Computed values

Li4Mg in C2/m
functional: rev-vdW-DF2
mean density of states in a window of roughly ±0.2 eV centred on E_F: 0.483 states/eV per atom

rhenium molybdenum sulfide (ReMoS4), 2D sheet, in-plane uniaxial ε = +1.6%, ⊥ shortest lattice translation
functional: PBE+rVV10L
mean density of states in a window of roughly ±0.2 eV centred on E_F: 0.488 states/eV per atom

MnPdCo2 in P4mm
functional: optB88-vdW
mean density of states in a window of roughly ±0.2 eV centred on E_F: 1.263 states/eV per atom
degree of spin polarisation around E_F: -31.76 %
largest local spin magnetic moment μ_spin: 3.361 Bohr magnetons

PdSTe in P3m1
functional: LDA
mean density of states in a window of roughly ±0.2 eV centred on E_F: 0.420 states/eV per atom